Simulation summary

r²SCAN predicts that the 193Ir Mössbauer spectrum of CaNiIrGa2 (I-4m2) has an Ir isomer shift δ (vs. Ir metal) of 0.07 mm/s.
HSE06 predicts that Mn2Al4Si5O18 (Cccm) has a calculated minimum direct energy gap of 5.32 eV.
r²SCAN shifted to the HSE06 gap gives Pb2GdTaO6 (C2/m, #12) a long-wavelength refractive index of 2.35, a high-frequency dielectric constant of 5.53, a 589 nm refractive index of 2.45, a Δn(λ → ∞) of 0.047, a birefringence at 589 nm of 0.062 and an Abbe number Vd of 19.
r²SCAN predicts that Co13Rh3 (P-6m2, #187) has an average volume per atom of 11.5 Å3/atom.
r²SCAN gives Sc4Pd3 (R-3m, #166) an optical dielectric constant (real part, 633 nm) of -5.0 and an ε2 at 633 nm of 12.
HSE06 gives SrZrO3 (Cmcm, #63) a calculated minimum direct energy gap of 5.10 eV and a calculated band gap including spin-orbit coupling of 5.08 eV.
r²SCAN+rVV10 predicts that La3Au3Bi4 (I-43d, #220) has a magnitude of e²qQ/h at the Bi site of 502 MHz and a highest zero-field quadrupole resonance frequency of the Bi nuclei of 83.6 MHz.
r²SCAN+rVV10 shifted to the HSE06 gap gives TeSe2 (R-3m) a calculated E_onset − Eg of 0.44 eV, a threshold energy for direct absorption of 10 per micrometer of 1.25 eV, an α at 589 nm (direct transitions only) of 45 per μm and an ideal PCE at 0.5 μm absorber thickness (direct transitions only) of 8.5 %.
r²SCAN+rVV10 gives (XeF2)(N2O4) (P-1, #2) a mean Xe Bader volume of 31.4 Å³, a mean N Bader volume of 6.3 Å³, a mean O Bader volume of 15.0 Å³ and a mean F Bader volume of 16.1 Å³.
r²SCAN shifted to the HSE06 gap gives Li4ErY3Se8 (R-3m, #166) a no(589 nm) of 2.67 and an index of refraction along c at a wavelength of 589 nm of 2.53.
HSE06 gives AgPuF6 (P-31c, #163) a calculated Eg of 1.68 eV.
r²SCAN+rVV10 predicts that (C4H8N10)Cl2·2H2O (P-1) has an electron DOS effective mass of 12 m0, a NC (300 K) of 9.8e+20 cm⁻³, an energy difference between the first and second conduction bands of 2.21 eV, a valence-band hole effective mass of 4.0 m0, a mdh* of 6.2 m0 and a Nv at 300 K of 3.9e+20 cm⁻³.